Computed values

gas-phase dissociative ionization e⁻ + GaMe(OSiH3) → Ga(OSiH3) + CH3⁺ + 2 e⁻ | PBE0-D3(BJ)//ωB97X-D3(BJ) (remark: not checked against measurements) | thermodynamic threshold (T = 0 K) 10.82 eV
hydrogenated amorphous silicon, with 10% H (modelled as H12Si108), reaction Si-Si + H2O → Si-OH + H-Si of one molecule with one Si-Si bond, at one 2.35 Å bond picked as typical, with the attacked Si bonded to 4 Si, and the leaving Si to 4 Si at angles of 98°, 100° and 102° to the bond | r2SCAN on r2SCAN+rVV10 geometries (remark: barely checked against measurements; a learned potential made the glass; other bonds change too; probably about 0.2 eV too low, to judge by coupled cluster on molecules; the highest of 3 saddles) | ΔE‡ relative to the molecule's lowest minimum beside the bond 0.90 eV
amorphous SiOC (9 at.% C, no H, modeled as Si42C10O64), one NO molecule, one cell, at the bottleneck, ring composition Si7O7, d(center–nearest atom, pristine glass) = 2.29 Å, contact d_min(O···O) = 2.50 Å | PBE0-D3(BJ) on r2SCAN+rVV10 geometries (remark: not checked against measurements; the glass is a bond-switching model; the search can miss sites where the gas takes an electron or reacts; the barrier is only a lower bound for its path) | overall permeation barrier along the optimal minimum-energy path (MEP) through the glass, referenced to the isolated gas species 0.55 eV | overall diffusion barrier along the optimal minimum-energy path (MEP) through the glass, referenced to the lowest-energy site 0.88 eV
bare a-InGaZnO4, C atom (in C6H18N3Si; bonded to 3 H and N; C-N 1.48 Å) of reacted SiH(NMe2)3 (split into C6H18N3Si (on O and Zn) and H (on Ga)), at a coverage of 0.86/nm² | r2SCAN ΔSCF on r2SCAN+rVV10 geometries (remark: not checked against measurements; one small patch, and a learned potential made the glass; other products may be lower) | C 1s XPS chemical shift vs. gas-phase SiH[N(CH3)2]3 (C bonded to 3 H and N) 0.76 eV | ΔBE_initial(C 1s) vs. C bonded to 3 H and N in SiH(NMe2)3(g) 2.12 eV | final-state (screening) part of the C 1s shift (relative to C bonded to 3 H and N in gaseous SiH(NMe2)3) -1.36 eV
gas-phase ion-pair formation e⁻ + RhCp(chd) → Rh(chd)⁺ + Cp⁻ + e⁻, chd: 1,3-cyclohexadiene | r2SCAN-D4//ωB97X-D3(BJ) (remark: not checked against measurements) | thermodynamic threshold (T = 0 K) 8.56 eV
perovskite-type SrTiO3 in which lanthanum replaces 1 of the strontium atoms and aluminum replaces 1 of the titanium atoms in 4 formula units, lowest arrangement found, (111) film at +2% biaxial strain, space group P1, pseudocubic axes a ≤ b ≤ c | DFT-LDA (remark: not checked against measurements; functionals disagree on how polar it is; for one orientation of the dopants; omits the quantum motion that keeps real SrTiO3 non-polar; includes local shifts around the defects) | average a-axis polar displacement of titanium atoms 0.001 angstrom | mean Ti polar displacement along the b axis 0.020 angstrom | site-averaged Ti polar displacement δc 0.005 angstrom
(2×1)-reconstructed Si(100) carrying one H on every dimer atom and 3.4 adsorbed HF/nm², 1.18 nm² supercell | HSE06//r2SCAN+rVV10 (remark: a rebuilt layer, which a real surface needn't reach; r2SCAN+rVV10 missed its lab check on level shifts) | vacuum-level shift ΔE_vac from the unmodified surface, with the slab-interior potential as reference 0.67 eV
antiparallel bilayer of SnS2 on GaSe midway between AbbA BaC and AbbA CbA stacking, anion positions in capital letters, lowest plane first, strained to remove the lattice mismatch | optB86b-vdW (remark: not checked against measurements) | electrostatic potential jump from the vacuum below to the vacuum above -112.4 mV
tetragonal (P42/nmc) Hf0.5Zr0.5O2 with Mg on 3.12% of the cation sites and compensating vacancies on 1.56% of the O sites, clamped to the polar phase's (001) plane at +1% biaxial strain, in its own lowest orientation, one quasi-random Zr16Hf15MgO63 cell | r2SCAN+rVV10 (remark: not checked against measurements; the tetragonal cell is distorted, and is tetragonal only on average) | mean high-frequency relative permittivity 4.82
Rb + Cs system (two neutral atoms in free space), most stable electronic state found within the spin-unrestricted approach | scalar-relativistic Hartree-Fock (remark: unlike r2SCAN's) | twice the total spin projection (2S_z) at 0.5 Å 4 | twice the total spin projection (2S_z) at 0.6 Å 4 | twice the total spin projection (2S_z) at 1.1 Å 2 | twice the total spin projection (2S_z) at 1.2 Å 4 | twice the total spin projection (2S_z) at 1.3 Å 4
C2* decomposition to 2 C* over RuAl(100) with Al termination | harmonic transition-state theory on rev-vdW-DF2 (remark: this method missed its lab check on barriers) | log10 kf(200 °C) in s⁻¹ -11.9 | log10 kf(300 °C) in s⁻¹ -7.6 | log10 kf(400 °C) in s⁻¹ -4.6 | 300 °C reverse rate constant per site at unit coverages, log10(k/s⁻¹) 2.6
Cu + Se system (two neutral atoms in free space), lowest electronic state found, interaction energy divided by the bare nuclear Coulomb repulsion | scalar-relativistic r2SCAN (remark: not checked against measurements) | screening function χ at an internuclear separation of 0.25 Å 0.177 | screening function χ at an internuclear separation of 0.3 Å 0.140 | screening function χ at an internuclear separation of 0.35 Å 0.108 | screening function χ at an internuclear separation of 0.4 Å 0.0845 | screening function χ at an internuclear separation of 0.45 Å 0.0676 | screening function χ at an internuclear separation of 0.5 Å 0.0550